{"compound": "Hf3Cd2HgGa6", "space_group": "C2/m", "method": "PBEsol", "N(E) within ~0.4 eV of EF [states/eV per atom]": 0.324, "energy relative to the composition-weighted average of HfHgGa₂ and HfCdGa₂ in their P4/mmm forms [meV/atom]": -0.224}
{"compound": "monoclinic InPt₄", "space_group": "C2/c", "method": "HSE06", "N(E) within ~0.4 eV of EF [states/eV per atom]": 0.460}
{"compound": "triclinic Mo₃Ta", "space_group": "P-1", "system": "W dopant on a Mo site (site 3 of 4), 1/24 substitution", "method": "r²SCAN", "N(E) within ~0.4 eV of EF [states/eV per atom]": 0.461}
{"compound": "cubic Au₅Y", "space_group": "F-43m", "system": "Ni dopant on an Au site (6-fold site), doped with 20% nickel", "method": "PBEsol", "N(E) within ~0.4 eV of EF [states/eV per atom]": 0.494}
{"compound": "trigonal NbS₈Se₂Sn₄", "space_group": "P-3m1", "system": "Cl dopant on a Se site, 1/6 substitution", "method": "rVV10", "N(E) within ~0.4 eV of EF [states/eV per atom]": 0.281}
{"compound": "hexagonal NP₅W₆", "space_group": "P-62m", "method": "vdW-DF2", "N(E) within ~0.4 eV of EF [states/eV per atom]": 0.459}
{"compound": "AuAg2Sn", "space_group": "I-4m2", "system": "Pt substituting for Ag (site 1 of 2), 1 in 16", "method": "optB88-vdW", "N(E) within ~0.4 eV of EF [states/eV per atom]": 0.232}
{"compound": "hexagonal Rh₃W", "space_group": "P6₃/mmc", "method": "r²SCAN+rVV10", "N(E) within ~0.4 eV of EF [states/eV per atom]": 0.672}
{"compound": "monoclinic C₈Si₅Ta₃", "space_group": "Pm", "method": "r²SCAN", "N(E) within ~0.4 eV of EF [states/eV per atom]": 0.317}
{"compound": "W3VS4Se4", "space_group": "P3m1", "system": "neutral Se-on-S antisite (site 3 of 4), 36-atom cell", "method": "rVV10", "N(E) within ~0.4 eV of EF [states/eV per atom]": 0.161, "degree of spin polarisation around EF [%]": -30.11, "M_tot per cell [Bohr magnetons]": 2.633, "largest single-site spin moment (m_max) [Bohr magnetons]": 0.800}
{"compound": "Ba2Pt3PdGa4", "space_group": "C222", "method": "optB88-vdW", "N(E) within ~0.4 eV of EF [states/eV per atom]": 0.530}
{"compound": "Ca3Ru4Ge4", "space_group": "I-43m", "system": "Ga substituting for Ge, 1 in 12", "method": "PBEsol", "N(E) within ~0.4 eV of EF [states/eV per atom]": 0.551}
{"compound": "tetragonal CaPt₂Y", "space_group": "P4/mmm", "system": "neutral missing Ca atom, calculated in a cell of 32 atoms", "method": "r²SCAN+SOC", "N(E) within ~0.4 eV of EF [states/eV per atom]": 0.394}
{"compound": "rhombohedral C₄MoTi₆V", "space_group": "R3m", "system": "neutral O interstitial, calculated in a cell of 24 atoms", "method": "MGGAC", "N(E) within ~0.4 eV of EF [states/eV per atom]": 0.617}
{"compound": "trigonal Co₂Ga₃Ni", "space_group": "P-3m1", "method": "HSE06", "N(E) within ~0.4 eV of EF [states/eV per atom]": 0.261, "degree of spin polarisation around EF [%]": -11.44, "largest single-site spin moment (m_max) [Bohr magnetons]": 1.566}
{"compound": "rhombohedral Au₅PtZn₂", "space_group": "R-3m", "system": "well-separated dopants", "method": "HSEsol", "N(E) within ~0.4 eV of EF [states/eV per atom]": 0.288}
{"compound": "Pt2CuAl", "space_group": "P4/mmm", "system": "Zn substituting for Pt, 1 in 16", "method": "HISS", "N(E) within ~0.4 eV of EF [states/eV per atom]": 0.161}
{"compound": "PdCu5Zn6", "space_group": "C2/m", "system": "Au substituting for Zn (next to 6 Cu, 2 Pd and 4 Zn), 1 in 18", "method": "OFR2", "N(E) within ~0.4 eV of EF [states/eV per atom]": 0.277}
{"compound": "orthorhombic Al₄Co₇IrTa₄", "space_group": "Amm2", "system": "dopant pair: middle", "method": "HSEsol", "N(E) within ~0.4 eV of EF [states/eV per atom]": 0.151, "degree of spin polarisation around EF [%]": 91.22, "M_tot per cell [Bohr magnetons]": 16, "largest single-site spin moment (m_max) [Bohr magnetons]": 1.522}
{"compound": "hexagonal diplatinum silicide", "method": "LDA", "N(E) within ~0.4 eV of EF [states/eV per atom]": 0.216}
{"compound": "trigonal MoN₄Nb₂Zr", "space_group": "P3m1", "system": "neutral missing N atom (next to 3 Mo and 3 Nb), calculated in a cell of 32 atoms", "method": "AM05", "N(E) within ~0.4 eV of EF [states/eV per atom]": 0.436}
{"compound": "cubic NbO₆Pb₂Ti", "space_group": "Fm-3m", "system": "In dopant on a Pb site, 1/8 substitution", "method": "r²SCAN", "remark": "doubtful", "N(E) within ~0.4 eV of EF [states/eV per atom]": 0.207}
{"compound": "orthorhombic ordered Mg₁.₇₅Cd₀.₂₅Rh", "space_group": "Imma", "system": "well-separated dopants", "method": "HSE06", "N(E) within ~0.4 eV of EF [states/eV per atom]": 0.277}
{"compound": "Mg2ZrPb", "space_group": "P4/mmm", "method": "HISS", "N(E) within ~0.4 eV of EF [states/eV per atom]": 0.364}
{"compound": "cubic AuMg₂Y", "space_group": "F-43m", "system": "Ca dopant on an Y site, 1/8 substitution", "method": "r²SCAN", "remark": "doubtful: the k-mesh, or the interpolation on it, may be too coarse", "N(E) within ~0.4 eV of EF [states/eV per atom]": 0.480}
{"compound": "CuAl7", "space_group": "Fm-3m", "method": "r²SCAN+SOC", "remark": "doubtful: the k-mesh, or the interpolation on it, may be too coarse", "N(E) within ~0.4 eV of EF [states/eV per atom]": 0.322}
{"compound": "Ir5Rh3", "space_group": "P4/mmm", "method": "PBEsol", "N(E) within ~0.4 eV of EF [states/eV per atom]": 1.078, "modulus of rigidity (Hill average) [GPa]": 215.0, "Hill Young's modulus EH [GPa]": 536.5, "stiffness matrix element C11 [GPa]": 669.8, "stiffness matrix element C12 [GPa]": 156.8, "stiffness matrix element C13 [GPa]": 240.6}
{"compound": "monoclinic HfS₃SnTe", "space_group": "Cm", "system": "neutral missing Hf atom (5-fold site), calculated in a cell of 24 atoms", "method": "vdW-DF-C09", "N(E) within ~0.4 eV of EF [states/eV per atom]": 0.109}
{"compound": "tetragonal Cu₂MgZn₄", "space_group": "I4/mmm", "method": "r²SCAN", "N(E) within ~0.4 eV of EF [states/eV per atom]": 0.283}
{"compound": "tetragonal AgAu₄Ba₂Sb₃", "space_group": "P-4m2", "method": "PBEsol", "N(E) within ~0.4 eV of EF [states/eV per atom]": 0.323}
{"compound": "tetragonal PtSiSr", "space_group": "P4/nmm", "method": "optPBE-vdW", "N(E) within ~0.4 eV of EF [states/eV per atom]": 0.613}
{"compound": "modified-fluorite ruthenium oxide", "system": "Lu dopant on a Ru site, 1/8 substitution", "method": "r²SCAN", "N(E) within ~0.4 eV of EF [states/eV per atom]": 0.565}